Computed values

m-hafnium(IV) oxide, sulfur-on-oxygen substitution (S_O), charge +3, spin 1/2, on the O site with 3 Hf at a mean 2.08 Å, about C1 symmetry, nucleus: O with 1 S at 1.70 Å and 3 Hf at 2.21 to 2.33 Å, 1.7 Å from the atom with the most spin; HSE (remark: this charge is never the stable one); net p spin on the atom (in its PAW sphere) 0.113 electrons
α-quartz silicon(IV) oxide in P3_221, trigonal, gallium–carbon complex (Ga_Si–C_O), charge -1, spin 1, about C1 symmetry, nucleus: O with 2 Si at 1.60 to 1.63 Å, 2.79 Å from the atom with the most spin; HSE; net p spin on the atom (in its PAW sphere) 0.017 electrons
beta-trisilicon tetranitride in P6_3/m, hexagonal, carbon–carbon complex (C_Si–C_Si), charge -1, spin 1/2, about C1 symmetry, nucleus: N with 1 C at 1.47 Å and 2 Si at 1.76 to 1.78 Å, 1.47 Å from the atom with the most spin; HSE (remark: this charge is never the stable one); net p spin on the atom (in its PAW sphere) 0.011 electrons
α-aluminum(III) oxide, zirconium-on-aluminum substitution (Zr_Al), charge 0, spin 1/2, about C1 symmetry, nucleus: O with 3 Al at 1.83 to 1.99 Å and 1 Zr at 2.19 Å, 2.19 Å from the atom with the most spin; HSE; net p spin on the atom (in its PAW sphere) 0.008 electrons